Simulation summary

- monoclinic Pt₄Zn₃Zr₂ (C2/m): r2SCAN interband ε2 (3 eV) 17, interband ε2 (5 eV) 11
- Na4Ga3Ge3O12(BH4) (P-43n): r2SCAN mean electron effective mass 0.48 m_e